Calculated properties

Compound & Symmetry & System & Theory & Result \\
\hline
Ga$_{2}$In$_{5}$N$_{7}$ & R3m & - & MACE-MPA-0 (machine-learned potential) & lowest optical phonon frequency at Γ (imaginary shown as negative) 40.40 cm-1 \\
C$_{16}$H$_{10}$ZnN$_{4}$S$_{4}$ & C2 & - & rVV10 & ⟨d$_{NN}$⟩ (Zn site, 2-fold coordination) 2.150 Å \\
RhV & Cmmm & uniaxially strained by -1.5% along [010] & DFT-r2SCAN & a 5.780 Å; lattice parameter b 6.602 Å; unit-cell edge length c 2.802 Å; mass density 9.556 g cm⁻³; mean nearest-neighbor separation 2.483 Å; minimum first-shell distance around V 2.344 Å \\
Sn$_{4}$MgTe$_{5}$ & I4/m & - & DFT-r2SCAN & a 9.936 Å; unit-cell edge length c 6.343 Å; mass density 6.031 g cm⁻³; mean nearest-neighbor separation 3.066 Å \\
Nb$_{9}$Hf & P4/mmm & - & TPSS & calculated bandgap 0.00 eV \\
Cu$_{2}$AgMn & R-3m & external pressure of 5 GPa & DFT-PBEsol & atomic volume 12.9 Å^3/atom \\
BaSrHgPb & F-43m & - & DFT-PBEsol & lowest optical phonon frequency at Γ (imaginary shown as negative) 41.14 cm-1 \\
triiron aluminide (Fe$_{3}$Al) & I4/mmm & (001) in-plane biaxial strain of -3% & DFT-PBEsol & (001) out-of-plane strain 6.554 % \\
Pt$_{3}$CoY$_{2}$Si$_{4}$ & P-4m2 & - & DFT-PBEsol & C$_{13}$ 147.1 GPa; C$_{33}$ 242.7 GPa; C$_{44}$ 76.04 GPa; largest local spin magnetic moment μ$_{spin}$ 0.630 μB; VRH Poisson's ratio 0.339; aggregate compressional wave velocity V$_{P}$ 5.073 km s⁻¹ \\
COSe & R3m & - & AFQMC & cohesive energy E$_{c}$ 4.628 eV per atom \\
Al$_{2}$InMg$_{2}$ & P2/m & - & DFT-HSE06 & atomic volume 20.5 Å^3/atom \\
Pd$_{2}$Ti & I4/mmm & uniaxially strained by -1.5% along [100] & DFT-HSE06 & density of states within about 0.2 eV of the Fermi energy 0.408 states/eV per atom; average Fermi velocity 4.910 10⁵ m/s \\